{"formula": "reaction RuO(EtCp)* → RuO* + (EtCp)* on Ru(10-15)", "xc": "RPBE//rev-vdW-DF2", "remark": "the barrier may be too low, as DFT didn't follow the whole path", "activation barrier relative to the adsorbed reactant [eV]": 0.18}
{"formula": "Ti(C5Me5)(OMe)3 adsorbed on bare Cu(111)", "case": "0.67 intact molecules per nm²", "xc": "rev-vdW-DF2", "remark": "the same calculation in r2SCAN+rVV10 missed its lab check", "adsorbate binding energy Eb (more negative = stronger binding) [eV]": -1.05}
{"formula": "the aqueous equilibrium C5H12NO2S⁺ ⇌ C5H11NO2S + H⁺", "case": "ligand, in any protonation state: L-methioninate", "xc": "ωB97M-V/SMD//B3LYP-D4 with no outer waters and a literature proton hydration energy", "remark": "this method missed its lab check; the method's mean absolute error on like measurements is 3.0 log units", "−log₁₀ Ka (T = 25 °C)": 0.8, "ΔrG° at 25 °C [kJ/mol]": 4.6}
{"formula": "shorted ferroelectric capacitor of (001)-oriented HfO2 (space group Pca2_1) with NiO2-terminated LaNiO3(001) electrodes", "case": "8 cation planes thick, cubic perovskite LaNiO3 strained to fit the film, abrupt single-domain model, polarization counted from cubic fluorite, at the interface that the polarization points toward", "xc": "r2SCAN+rVV10", "remark": "not checked against measurements; the electrode is strained by up to 6.6%; an electrode reconstructed", "O(film)–Ni(electrode) contacts per unit interface area [per nm²]": 7.6, "closest O(film)···Ni(electrode) contact [Å]": 1.85, "mean interfacial bond length between film O and electrode Ni [Å]": 1.85, "Hf(film)–O(electrode) contacts per unit interface area [per nm²]": 22.9, "closest Hf(film)···O(electrode) contact [Å]": 2.25, "mean interfacial bond length between film Hf and electrode O [Å]": 2.33}
{"formula": "diamond cubic Si", "sg": "Fd-3m", "case": "Al on Si's site next to interstitial Li, charge 0", "xc": "DFT (r2SCAN)", "remark": "such values missed their lab check; one k-point can split like atoms by about 0.3 eV; the frozen core may make Si's shifts 10 to 20% too large", "initial-state Si 2p core-level binding-energy shift relative to the perfect crystal, averaged over 3 atoms 2.3 Å from the defect center [eV]": -0.37, "initial-state Si 2p core-level binding-energy shift relative to the perfect crystal, averaged over 3 atoms 3.1 Å from the defect center [eV]": 0.17, "initial-state Si 2p core-level binding-energy shift relative to the perfect crystal (single atom 3.6 Å from the defect center, lower value of the 2 inequivalent sites at that distance) [eV]": -0.53, "average initial-state Si 2p core-level shift (CLS, binding-energy scale) from pristine bulk for 3 atoms in the shell 3.6 Å from the defect center, higher in value of the shell's 2 environments [eV]": 0.18, "ΔEB(Si 2p) w.r.t. perfect bulk (initial-state approx., 1 atom, 4.0 Å from defect center) [eV]": -0.05, "initial-state Si 2p core-level binding-energy shift relative to the perfect crystal, averaged over 3 atoms 4.8 Å from the defect center [eV]": -0.09}
{"formula": "interstitial Pb in organosilicate glass (SiCOH) with a CH3/Si ratio of 2/3", "case": "defect charge +1, EF at mid-gap, mean over cells (lowest-energy site in each)", "xc": "r2SCAN+rVV10 on r2SCAN geometries", "remark": "not checked against measurements; the glass is a bond-switching model", "insertion energy relative to bulk Pb [eV]": 1.83, "dissolution energy with respect to a free Pb atom [eV]": -1.27}
{"formula": "N dangling bond (backed by two Si) with O in place of the N near the interface of nitrided SiO2 on Si(001)", "case": "depth in a-SiO2 = 2.0 Å, relative to interface 2", "xc": "hybrid DFT (HSE06)", "remark": "one site in one model; shallow levels aren't counted", "single stable charge state over the full range of EF in the Si gap [e]": 0.00}
{"formula": "OH-terminated m-HfO2(-111) (terminal OH: 2.3 nm⁻², bridging OH: 2.3 nm⁻²)", "case": "N atom (bonded to N and C; accepting an H bond from O) of intact adsorbed benzotriazole, 0.76 nm⁻² coverage", "xc": "PBEsol ΔSCF on r2SCAN+rVV10 geometries", "remark": "not checked against measurements", "core-level N 1s binding-energy shift (relative to N bonded to N and C in gaseous benzotriazole) [eV]": -0.32}
{"formula": "amorphous In-Ga-Zn-O (In:Ga:Zn = 1:4:1)", "case": "nearest metal to an H on metal at interstitial H (charge -1)", "xc": "r2SCAN ΔSCF", "remark": "not checked against measurements; a learned potential made the glass; without the cell's charged background, about 0.2 eV higher per unit of positive charge; some sites include a lasting rearrangement of the glass; most sites probably have a lower form", "Ga 2p BE shift vs. the defect-free film's Ga mean (average of 6 Ga sites) [eV]": -0.37, "lowest Ga 2p binding energy shift among 6 Ga sites with respect to the Ga average in the defect-free film [eV]": -0.69, "XPS binding-energy shift of Ga 2p from the gallium average in the defect-free film (highest value among 6 sites where the probed atom is Ga) [eV]": -0.19}
{"formula": "isolated Ru(ads) at step B (triangular microfacet) of Rh(111)", "xc": "r2SCAN+rVV10", "remark": "this method missed its lab check on metal adatoms; the adatom is metastable, as it's lower once it enters or rearranges the surface; functionals disagree on its spin; the slab's magnetism may be an artefact", "step-foot adsorption energy, E_ads = E(slab+atom) − E(slab) − E(atom) [eV]": -5.629}
{"formula": "two H trapped at one O vacancy in amorphous In–Ga–Zn–O with an In:Ga:Zn cation ratio of 2:1:2", "case": "mean of the values at the individual sites", "xc": "DD-PBE0 + transition-state theory with r2SCAN prefactors", "remark": "a learned potential made the glass; not checked against measurements", "log10 of the hop rate (s⁻¹) for the lowest-barrier H jump between metal atoms, charge state 0, 100 °C": 5.3, "log10 of the hop rate (s⁻¹) for the lowest-barrier H jump between metal atoms, charge state 0, 250 °C": 7.5, "log10 of the hop rate (s⁻¹) for the lowest-barrier H jump between metal atoms, charge state 0, 400 °C": 8.8}
{"formula": "gas-phase addition MoO2(acac)2 + NH3 → MoO(acac)2(NH2)(OH)", "case": "acac: acetylacetonate", "xc": "transition-state theory with Eckart tunneling on PBE0-D3(BJ)//ωB97X-D3(BJ)", "remark": "not checked against measurements; may be far slower at low pressure", "base-10 logarithm of the limiting high-pressure rate constant k∞ in cm³ molecule⁻¹ s⁻¹ at 100 °C": -32.0, "base-10 logarithm of the limiting high-pressure rate constant k∞ in cm³ molecule⁻¹ s⁻¹ at 200 °C": -28.4, "base-10 logarithm of the limiting high-pressure rate constant k∞ in cm³ molecule⁻¹ s⁻¹ at 300 °C": -25.9, "base-10 logarithm of the limiting high-pressure rate constant k∞ in cm³ molecule⁻¹ s⁻¹ at 400 °C": -24.1}
{"formula": "gas-phase reaction AuCl(CNMe) → AuCl + CNMe", "case": "CNMe: methyl isocyanide", "xc": "a collision-limit estimate on ωB97M-V//PBE0-D3(BJ)", "remark": "not checked against measurements", "log10(k∞,max/s⁻¹) at 200 °C": -9.2, "log10(k∞,max/s⁻¹) at 300 °C": -4.5, "log10(k∞,max/s⁻¹) at 400 °C": -1.1}
{"formula": "cleavage of the N,N'-dimethylacetamidinate ligand from AlH(Me-amd) adsorbed on Ir(111) (both fragments remaining adsorbed)", "case": "Me-amd: N,N'-dimethylacetamidinate", "xc": "harmonic transition-state theory on RPBE//rev-vdW-DF2", "remark": "a bond is so stretched that an adsorbate may be little more than its pieces", "log10(k1/s⁻¹), forward step, T = 200 °C": -6.1, "log10(k1/s⁻¹), forward step, T = 300 °C": -3.3, "log10(k1/s⁻¹), forward step, T = 400 °C": -1.3}
{"formula": "Si0.5Ge0.5(100)-2×1 with one H saturating the dangling bond of each dimer atom", "case": "etch step (*Ge)2(*SiH)Ge(OH) + H2O(g) → (*Ge)(*SiH)Ge(OH)2 + *GeH (H2O breaking the Ge-Ge back bond), periodic slab with a lateral area of 1.22 nm²", "xc": "transition-state theory on HSE06-D3(BJ)//r2SCAN+rVV10 with a ωB97M-V cluster correction", "remark": "r2SCAN+rVV10 missed its lab check on barriers; one random arrangement of the alloy", "decadic logarithm of the barrier-crossing frequency per vacant site in s⁻¹ from the gas at 1 Torr and 25 °C": -19.7, "decadic logarithm of the barrier-crossing frequency per vacant site in s⁻¹ from the gas at 1 Torr and 250 °C": -10.6, "decadic logarithm of the barrier-crossing frequency per vacant site in s⁻¹ from the gas at 1 Torr and 600 °C": -5.6, "log10 of the rate constant in s⁻¹ for reaction from the adsorbed state at 25 °C": -17.3, "log10 of the rate constant in s⁻¹ for reaction from the adsorbed state at 250 °C": -5.3, "log10 of the rate constant in s⁻¹ for reaction from the adsorbed state at 600 °C": 1.1}
{"formula": "bixbyite In2O3", "sg": "Ia-3", "case": "Sn on In's site next to interstitial O, charge +1, on the In site with 6 O at 2.13 to 2.23 Å", "xc": "DFT (r2SCAN)", "remark": "such values missed their lab check", "ΔEB(O 1s) w.r.t. perfect bulk (initial-state approx., 1 atom, 1.0 Å from defect center) [eV]": 1.98, "ΔEB(O 1s) w.r.t. perfect bulk (initial-state approx., 1 atom, 2.1 Å from defect center) [eV]": 2.32, "initial-state O 1s core-level shift (CLS, binding-energy scale) from the perfect lattice for one atom in the shell 2.2 Å from the defect center, ranked 3rd of the shell's 3 site classes by decreasing value [eV]": 0.60, "O 1s BE(defective) − BE(pristine), initial state only, single atom, 2nd highest value of 3 kinds of site at 2.2 Å from the defect centre [eV]": 0.66, "O 1s binding energy shift from the defect-free crystal in the initial-state approximation, for one atom 2.2 Å from the defect centre (highest value of 3 site types at this distance) [eV]": 0.76, "ΔEB(O 1s) w.r.t. perfect bulk (initial-state approx., 1 atom, 2.4 Å from defect center) [eV]": 0.92}
{"formula": "neutral Y atom interacting with a neutral Ba atom in vacuum", "case": "lowest state found, impact parameter b = 0, vs. Ecm", "xc": "scalar-relativistic LDA", "remark": "not checked against measurements", "minimum approach distance at an energy of 1000 eV [Å]": 0.705, "minimum approach distance at an energy of 3000 eV [Å]": 0.502}
{"formula": "pristine (100) surface of TiN", "case": "reaction MoOCl4 → MoOCl3* + Cl* at a full inhibitor layer of butanethiol (bound by BuSH → C4H9S* + ½ H2; 5.6 per nm²), 1.78 nm² slab cell, gas phase at 10 Pa", "xc": "transition-state theory on r2SCAN+rVV10", "remark": "not checked against measurements; from a constrained structure, not a true saddle; its electronic state is in doubt; the adsorbed precursor is ionized, so this holds only at about one per cell; the inhibitors move aside, over an unknown barrier; the reference layer relaxed to a lower form; with estimated vibrations", "log10 A (s⁻¹), reaction from the adsorbed state, 400 °C": 10.9, "common logarithm of the forward reaction rate coefficient (per second, from the adsorbed state) at 400 °C": -6.7}
{"formula": "amorphous SiO2 with 4.1 OH per nm²", "case": "reaction AcOH → OAc* + H* (by O-H scission, opening one of the surface's Si-O bonds; AcOH = acetic acid), 1.45 nm² cell", "xc": "r2SCAN+rVV10", "remark": "one patch of a glass that a learned potential made; the slab has a lower form", "q_Bader of the reacting Si atom at the transition state [e]": 3.33, "q_Bader of the reacting H atom at the transition state [e]": 0.68}
{"formula": "AlN (aluminum nitride)", "sg": "P63mc, No. 186", "case": "B_Al at the inversion domain boundary with the IDB* structure on the (10-10) plane, charge state 0", "xc": "DFT (r2SCAN)", "Bader charge of B at the site nearest the fault plane [e]": 2.19, "nearest-neighbour distance of B at the site closest to the fault plane [Å]": 1.646, "net atomic charge of B from Bader analysis, far from the fault [e]": 2.18, "shortest bond length of B in the bulk-like region away from the fault [Å]": 1.658, "V_rel (far from the fault) [Å3]": -10.0}
{"formula": "a-InGaZnO4 at a surface coverage of 6.9 OH/nm²", "case": "reaction O-H* + SiCl4 → O-SiCl3* + HCl (first ligand exchange), periodic cell with a 1.16 nm² cross section", "xc": "RPBE//r2SCAN+rVV10", "remark": "not checked against measurements; one patch of a glass that a learned potential made", "reactant adsorption energy (negative if bound) [eV]": 1.04, "reaction energy from separated reactants to separated products [eV]": -0.40, "relative energy of the adsorbed product state before desorption (separated reactants = 0) [eV]": -0.10, "desorption energy of the gas-phase product [eV]": -0.30}
{"formula": "Na on Mo's site in free-standing monolayer 2H-MoS2", "xc": "hybrid DFT (HSE06)", "remark": "such sites, shapes and spins missed their lab check", "overall spin moment when the charge is +1 [μB]": 0.0, "shortest Na–S bond length, charge state +1 [Å]": 2.61, "QB(Na) at q = +1 [e]": 0.81, "overall spin moment when the charge is 0 [μB]": 1, "shortest Na–S bond length, charge state 0 [Å]": 2.59, "QB(Na) at q = 0 [e]": 0.81}
{"formula": "neutral O atom interacting with a neutral Fe atom in vacuum", "case": "lowest-energy state found, ratio of the interatomic potential to the unscreened nuclear repulsion", "xc": "scalar-relativistic r2SCAN", "remark": "not checked against measurements", "ratio of the interatomic potential to the unscreened nuclear Coulomb repulsion at 0.125 Å": 0.423, "ratio of the interatomic potential to the unscreened nuclear Coulomb repulsion at 0.15 Å": 0.368, "ratio of the interatomic potential to the unscreened nuclear Coulomb repulsion at 0.2 Å": 0.279, "ratio of the interatomic potential to the unscreened nuclear Coulomb repulsion at 0.25 Å": 0.215, "ratio of the interatomic potential to the unscreened nuclear Coulomb repulsion at 0.3 Å": 0.171, "ratio of the interatomic potential to the unscreened nuclear Coulomb repulsion at 0.35 Å": 0.139}
{"formula": "distorted cubic TaN(100) without adsorbates", "case": "N atom (bonded to 2 C and Si, and to Ta of the surface; one of 2 alike) of intact adsorbed SiMe2(NMe2)2, 0.65 nm⁻² coverage", "xc": "r2SCAN ΔSCF on r2SCAN+rVV10 geometries", "remark": "its lab check passed, but had no case like this; the thin slab distorts; the surface is metastable, as it has a lower form; partly dissociated, with a bond stretched by over 18%; the slab is probably too thin, so it may be 0.4 eV off", "initial-state contribution to the N 1s core-level shift relative to the substrate peak [eV]": -0.42}
{"formula": "GaSe-type AlS monolayer on a polar α-In2Se3 monolayer", "case": "2×2 on √3×√3 cells, rotated by 30°, the polar layer strained to fit, the polar layer's dipole away from GaSe-type AlS, which lies on its sixfold side", "xc": "r2SCAN+rVV10", "remark": "not checked against measurements", "valence band maximum relative to the vacuum above (at 0.62 of the way from M to K in the supercell's folded zone) [eV]": -6.308, "fraction of the VBM probability density in layer 1 from the bottom [%]": 12, "fraction of the VBM probability density in layer 2 from the bottom [%]": 88, "CBM energy vs. upper vacuum level (supercell Γ point) [eV]": -5.543, "CBM weight on layer 1 from the bottom [%]": 97, "CBM weight on layer 2 from the bottom [%]": 3}
{"formula": "pseudomorphic palladium on aluminum (110)", "case": "2 atomic layers thick", "xc": "r2SCAN+rVV10", "surface work function [eV]": 4.50, "shortest interfacial bond length to substrate Al [Å]": 2.46, "abs(μ_spin) per atom (Hirshfeld, top layer) [μB]": 0.00, "d-band center of the top layer relative to the Fermi level [eV]": -1.85}
{"formula": "gas-phase dissociative electron attachment e⁻ + VMe2 → VMe⁻ + CH3", "xc": "r2SCAN-D4//ωB97X-D3(BJ)", "remark": "not checked against measurements", "thermodynamic energy threshold E_thr at 0 K [eV]": 1.82}
{"formula": "the gas-phase reaction Mo(NtBu)2(OH)2 → Mo(NtBu)2(OH) + OH", "xc": "PBE0-D3(BJ)", "remark": "not checked against measurements", "bond dissociation energy at 298 K (as an enthalpy) [kJ/mol]": 420.0, "reaction entropy ΔSr (298 K, 1 bar) [J/(mol K)]": 174}
{"formula": "[MnF2(H2O)4]+ in water", "case": "octahedral environment, total spin 2", "xc": "ωB97M-V/SMD//B3LYP-D4 with no outer waters", "Mn partial atomic charge (IAO) [e]": 1.77, "average F ligand charge (IAO) [e]": -0.64, "mean IAO partial charge on the H₂O ligands [e]": 0.13, "IAO charge on the most positive H [e]": 0.441, "integrated spin density on Mn": 3.79}
{"formula": "interfacial Sn in the Mo(110)/SiO2(0001) coincidence interface (crystalline SiO2, α-quartz structure, O-terminated)", "case": "1 solute per 1.19 nm², 17:6 surface unit cell match, twist angle 4.7°, SiO2 strain -0.9% and -4.3%", "xc": "DFT (r2SCAN)", "remark": "not checked against measurements; an idealized interface, with no sites tried inside the SiO2; the partner has distorted; the conductor would break within itself first; the fracture surfaces are metastable; the bare oxygen-rich face may have a lower form", "solute segregation energy to the free Mo fracture surface relative to a substitutional site in bulk Mo (negative if bound) [eV]": -3.96}
{"formula": "MoP (molybdenum phosphide)", "sg": "P-6m2, No. 187", "case": "freestanding 1.12-nm-thick (10-10)-oriented thin film, 8 atomic planes, different top and bottom terminations (top: P), ordered array of 9.7 H adatoms per nm² on the upper surface", "xc": "PBEsol on rescaled r2SCAN geometries", "remark": "this method missed its lab check on elements' work functions", "(Φ_top + Φ_bottom)/2 [eV]": 4.26}
{"formula": "Ga2O3 in the amorphous state", "case": "Ga atom (bonded to 5 O; 3.46 Å from the defect) at interstitial H (charge -1; as H on metal; nearest metals Ga at 1.6 Å, Ga at 2.8 Å, Ga at 2.9 Å, Ga at 3.0 Å and Ga at 3.2 Å)", "xc": "DFT (r2SCAN)", "remark": "such values missed their lab check; a learned potential made the glass; usually not the lowest form at this charge", "nuclear quadrupole coupling constant C_Q of ⁷¹Ga [MHz]": 12.8, "quadrupolar asymmetry parameter ηQ": 0.65}